Calculations on a neutral Rh-on-Ir antisite defect (Rh_Ir) (site 2 of 2) in RhIr3O8 [Cmmm] (24-atom supercell) with LDA yield a near-Fermi-level density of states (DOS, window half-width ≈ 0.4 eV) of 0.471 states/eV per atom.
Calculations on C2As2Te [P-3m1] with LDA yield a near-Fermi-level density of states (DOS, window half-width ≈ 0.4 eV) of 0.236 states/eV per atom.
Calculations on an In substitutional on Al (In_Al) in TiCo4Al [F-43m] (substituted fraction x = 1/4) with GGA-PBEsol yield a near-Fermi-level density of states (DOS, window half-width ≈ 0.4 eV) of 1.272 states/eV per atom, a spin polarization P close to the Fermi level of -26.00 % and a largest single-site spin moment (m_max) of 0.544 Bohr magnetons.
Calculations on eta-Hf3N2 with r²SCAN yield a near-Fermi-level density of states (DOS, window half-width ≈ 0.4 eV) of 0.292 states/eV per atom.
Calculations on PtCuAl3 [P3m1] (ε_biaxial = +2%, strain plane (0001)) with GGA-PBE (remark: doubtful) yield a near-Fermi-level density of states (DOS, window half-width ≈ 0.4 eV) of 0.235 states/eV per atom.
With GFN1-xTB (tight binding), we obtain for a neutral Ti vacancy in LiTi2S4 [Fd-3m] (28-atom cell) a near-Fermi-level density of states (DOS, window half-width ≈ 0.4 eV) of 0.471 states/eV per atom.
Calculations on Si substituting for As (next to 6 Hf and 3 Ru) in Hf2Ru2AsP [P-6] (1 in 6) with LDA yield a near-Fermi-level density of states (DOS, window half-width ≈ 0.4 eV) of 0.473 states/eV per atom.
With r²SCAN, we obtain for a N substitutional on C (N_C) in Si2CGe [P6_3mc] (substituted fraction x = 1/8) a near-Fermi-level density of states (DOS, window half-width ≈ 0.4 eV) of 0.192 states/eV per atom.
With AM05, we obtain for a Sb substitutional on Ge (Sb_Ge) (site 2 of 6) in PbSi5Ge6 [P3m1] (substituted fraction x = 1/18) (remark: doubtful) a near-Fermi-level density of states (DOS, window half-width ≈ 0.4 eV) of 0.214 states/eV per atom.
With GGA-PBEsol, we obtain for a Sn substitutional on Al (Sn_Al) (site 1 of 3) in NbWAl6 [Cmmm] (substituted fraction x = 1/24) (remark: doubtful) a near-Fermi-level density of states (DOS, window half-width ≈ 0.4 eV) of 0.388 states/eV per atom.
Calculations on a P substitutional on S (P_S) (next to 3 Ta) in TaWS2Se2 [P3m1] (with 25% phosphorus) with optB86b-vdW yield a near-Fermi-level density of states (DOS, window half-width ≈ 0.4 eV) of 0.365 states/eV per atom.
With r²SCAN, we obtain for Be [P63/mmc] a near-Fermi-level density of states (DOS, window half-width ≈ 0.4 eV) of 0.063 states/eV per atom.
Calculations on a Mn substitutional on Cd (Mn_Cd) in NaCdO2 [R-3m] (with 25% manganese) with PW91 (remark: doubtful) yield a near-Fermi-level density of states (DOS, window half-width ≈ 0.4 eV) of 0.445 states/eV per atom and a spin polarization P close to the Fermi level of 55.50 %.
With rSCAN, we obtain for a Sn substitutional on Hf (Sn_Hf) (site 1 of 2) in HfZrN2 [P4/nmm] (with 25% tin) a near-Fermi-level density of states (DOS, window half-width ≈ 0.4 eV) of 0.265 states/eV per atom.
Calculations on Nb2AsP [Imm2] with r²SCAN (remark: doubtful: the average over energy may be far from the value at the Fermi level itself, and can even change the other way) yield a near-Fermi-level density of states (DOS, window half-width ≈ 0.4 eV) of 0.249 states/eV per atom.
With WC, we obtain for V3Bi2 [R-3m] a near-Fermi-level density of states (DOS, window half-width ≈ 0.4 eV) of 0.946 states/eV per atom.
Calculations on CaSi2 [C2/m] with LDA yield a near-Fermi-level density of states (DOS, window half-width ≈ 0.4 eV) of 0.289 states/eV per atom.
With GGA-PBEsol, we obtain for a neutral Al-on-N antisite in Sc3AlN [Pm-3m] (40-atom cell) a near-Fermi-level density of states (DOS, window half-width ≈ 0.4 eV) of 0.470 states/eV per atom.
With r2SCAN+D4, we obtain for InGaAsSb [R3m] a near-Fermi-level density of states (DOS, window half-width ≈ 0.4 eV) of 0.094 states/eV per atom.
Calculations on Hf3W3C5N [P31m] with r²SCAN yield a near-Fermi-level density of states (DOS, window half-width ≈ 0.4 eV) of 0.470 states/eV per atom and a ΔE_mix vs. P-6m2 HfWN2 and P-6m2 HfWC2 of -31.34 meV/atom.
Calculations on an Au substitutional on Cu (Au_Cu) in cubic potassium trifluorocuprate(II) (with 25% gold) with LDA yield a near-Fermi-level density of states (DOS, window half-width ≈ 0.4 eV) of 0.282 states/eV per atom.
Calculations on SnGeSi [P3m1] with LDA yield a near-Fermi-level density of states (DOS, window half-width ≈ 0.4 eV) of 0.101 states/eV per atom.
With LDA, we obtain for a Lu substitutional on Nd (Lu_Nd) in LaNdH6 [R-3m] (substituted fraction x = 1/4) a near-Fermi-level density of states (DOS, window half-width ≈ 0.4 eV) of 0.623 states/eV per atom, a spin polarization P close to the Fermi level of 96.50 %, a net spin magnetic moment per cell of 9.533 Bohr magnetons and a largest single-site spin moment (m_max) of 2.971 Bohr magnetons.
With r²SCAN, we obtain for Zn substituting for Si (next to 2 Si, 2 Ti and 3 Zr) in Zr2TiPtSi4 [Pm] (25% Zn) a near-Fermi-level density of states (DOS, window half-width ≈ 0.4 eV) of 0.419 states/eV per atom.